Compound & Symmetry & Theory & Near-Fermi-level density of states (DOS, window half-width ≈ 0.2 eV) [states/eV per atom] \\
\hline
Au2InSnSb2 & R3m & PBE & 0.437 \\